Computed values

PBEsol predicts that Fe<sub>3</sub>NiO<sub>4</sub> (Pmmm) ((001) plane strained biaxially by -2%) has a maximum local spin moment of 3.654 μB and a direction-averaged in-plane stress σ<sub>ip</sub> (positive for tension) of -2.939 GPa.
AM05 predicts that anatase HfO<sub>2</sub> has a computed lowest direct bandgap of 4.522 eV. When HfO2 (phase not stated) is measured, the smallest direct gap is 5.9 eV.
LDA gives NbPt<sub>2</sub>S<sub>2</sub>Te<sub>4</sub> (P3m1) ((0001) plane strained biaxially by -1%) a DOS within ~0.2 eV of E<sub>F</sub> of 0.558 states/eV per atom.
HSE06@PBE predicts that a sheet of MoO3 (+1.2% biaxial strain in its plane) has an electron affinity of 6.21 eV.